Zr3NiPt2Zn2Al (Amm2)
functional: r²SCAN
elastic stiffness constant C44: 56.4 GPa
elastic stiffness constant C55: 82.8 GPa
elastic stiffness constant C66: 83.3 GPa

magnesium palladium copper boride (Mg2Pd4Cu2B) (I4/mmm)
functional: r²SCAN
elastic stiffness constant C11: 234 GPa
elastic stiffness constant C12: 99.6 GPa
elastic stiffness constant C13: 110 GPa
elastic stiffness constant C33: 185 GPa
elastic stiffness constant C44: 33.6 GPa
elastic stiffness constant C66: 38.3 GPa

C17H11NO (P-1)
functional: r²SCAN+rVV10
elastic stiffness constant C45: -3.7 GPa
elastic stiffness constant C46: 1.6 GPa
elastic stiffness constant C56: -2.0 GPa

C15 EuRh2
functional: r²SCAN
elastic stiffness constant C11: 187 GPa
elastic stiffness constant C12: 112 GPa
elastic stiffness constant C44: 55.7 GPa

CoMnS4 (P21/c)
functional: r²SCAN
elastic stiffness constant C44: 73.9 GPa
elastic stiffness constant C55: 84.6 GPa
elastic stiffness constant C66: 88.0 GPa
elastic stiffness constant C15: -17.2 GPa
elastic stiffness constant C25: 6.3 GPa
elastic stiffness constant C35: -17.6 GPa

C20H32Cl9In3P4 (P1)
functional: r²SCAN+rVV10
elastic stiffness constant C11: 18.6 GPa
elastic stiffness constant C12: 5.9 GPa
elastic stiffness constant C13: 7.5 GPa
elastic stiffness constant C22: 22.9 GPa
elastic stiffness constant C23: 6.2 GPa
elastic stiffness constant C33: 14.1 GPa

niobium gold carbide (Nb3AuC) (Cmcm)
functional: r²SCAN
elastic stiffness constant C11: 276 GPa
elastic stiffness constant C12: 166 GPa
elastic stiffness constant C13: 194 GPa
elastic stiffness constant C22: 275 GPa
elastic stiffness constant C23: 144 GPa
elastic stiffness constant C33: 341 GPa

Y2ON (R-3m)
functional: r²SCAN
elastic stiffness constant C11: 315 GPa
elastic stiffness constant C12: 86.1 GPa
elastic stiffness constant C13: 97.5 GPa
elastic stiffness constant C33: 283 GPa
elastic stiffness constant C44: 118 GPa
elastic stiffness constant C14: 13.1 GPa

BaAu2GeSe3S (P1)
functional: r²SCAN+rVV10
elastic stiffness constant C24: -2.2 GPa
elastic stiffness constant C25: -0.2 GPa
elastic stiffness constant C26: 0.5 GPa
elastic stiffness constant C34: -2.1 GPa
elastic stiffness constant C35: -0.3 GPa
elastic stiffness constant C36: -1.8 GPa

MoO3 (molybdenum trioxide) (Pc)
functional: r²SCAN+rVV10
remark: elastically unstable
elastic stiffness constant C46: 8.9 GPa

strontium vanadium oxide (SrV3O9) (C2221)
functional: r²SCAN
elastic stiffness constant C11: 85.1 GPa
elastic stiffness constant C12: 28.6 GPa
elastic stiffness constant C13: 10.0 GPa
elastic stiffness constant C22: 49.8 GPa
elastic stiffness constant C23: 6.4 GPa
elastic stiffness constant C33: 48.9 GPa

Ho3Pd2Ga9 intermetallic (Immm)
functional: r²SCAN
elastic stiffness constant C44: 76.1 GPa
elastic stiffness constant C55: 66.4 GPa
elastic stiffness constant C66: 63.3 GPa

aphthitalite (tripotassium sodium disulfate)
functional: r²SCAN
elastic stiffness constant C11: 73.5 GPa
elastic stiffness constant C12: 26.3 GPa
elastic stiffness constant C13: 15.1 GPa
elastic stiffness constant C33: 83.6 GPa
elastic stiffness constant C44: 19.5 GPa
elastic stiffness constant C14: -2.7 GPa

lanthanum zinc fluoride (LaZnF5) (C2/c)
functional: r²SCAN
elastic stiffness constant C11: 180 GPa
elastic stiffness constant C12: 41.0 GPa
elastic stiffness constant C13: 69.7 GPa
elastic stiffness constant C22: 115 GPa
elastic stiffness constant C23: 63.3 GPa
elastic stiffness constant C33: 109 GPa

Mg6ZnIn5 intermetallic (P2/m)
functional: r²SCAN
elastic stiffness constant C44: 24.1 GPa
elastic stiffness constant C55: 21.8 GPa
elastic stiffness constant C66: 19.5 GPa
elastic stiffness constant C15: 2.5 GPa
elastic stiffness constant C25: 0.4 GPa
elastic stiffness constant C35: 1.1 GPa

La3Cu4In2 (C2/m)
functional: r²SCAN
elastic stiffness constant C44: 36.7 GPa
elastic stiffness constant C55: 14.2 GPa
elastic stiffness constant C66: 26.0 GPa
elastic stiffness constant C15: 2.8 GPa
elastic stiffness constant C25: -0.3 GPa
elastic stiffness constant C35: 1.1 GPa

La4O4SeS2 (Amm2)
functional: r²SCAN
elastic stiffness constant C44: 47.5 GPa
elastic stiffness constant C55: 12.4 GPa
elastic stiffness constant C66: 49.5 GPa

C24H42As2Cl2Pt (P-1)
functional: r²SCAN+rVV10
elastic stiffness constant C44: 4.6 GPa
elastic stiffness constant C55: 5.6 GPa
elastic stiffness constant C66: 6.8 GPa
elastic stiffness constant C14: 0.9 GPa
elastic stiffness constant C15: -1.1 GPa
elastic stiffness constant C16: 0.6 GPa

NiAsTe4 (P2/m)
functional: r²SCAN+rVV10
elastic stiffness constant C44: 15.2 GPa
elastic stiffness constant C55: 11.4 GPa
elastic stiffness constant C66: 11.0 GPa
elastic stiffness constant C15: -5.2 GPa
elastic stiffness constant C25: -3.5 GPa
elastic stiffness constant C35: -8.8 GPa

Ti2SbS6 (C2/m)
functional: r²SCAN+rVV10
elastic stiffness constant C44: 32.0 GPa
elastic stiffness constant C55: 36.6 GPa
elastic stiffness constant C66: 28.7 GPa
elastic stiffness constant C15: 20.0 GPa
elastic stiffness constant C25: 12.9 GPa
elastic stiffness constant C35: 30.7 GPa

SrCuIn4 intermetallic (Cmcm)
functional: r²SCAN
elastic stiffness constant C11: 89.1 GPa
elastic stiffness constant C12: 28.3 GPa
elastic stiffness constant C13: 42.8 GPa
elastic stiffness constant C22: 91.8 GPa
elastic stiffness constant C23: 23.3 GPa
elastic stiffness constant C33: 85.3 GPa

Y2RuCu3Ga4 intermetallic (P-4m2)
functional: r²SCAN
elastic stiffness constant C11: 165 GPa
elastic stiffness constant C12: 79.8 GPa
elastic stiffness constant C13: 93.6 GPa
elastic stiffness constant C33: 166 GPa
elastic stiffness constant C44: 60.8 GPa
elastic stiffness constant C66: 62.3 GPa

Ag2HgGeTe4 (I-4)
functional: r²SCAN+rVV10
elastic stiffness constant C11: 58.1 GPa
elastic stiffness constant C12: 40.1 GPa
elastic stiffness constant C13: 41.3 GPa
elastic stiffness constant C33: 55.4 GPa
elastic stiffness constant C44: 19.0 GPa
elastic stiffness constant C66: 19.4 GPa

Ta12MoO33 (C2)
functional: r²SCAN
elastic stiffness constant C46: 2.2 GPa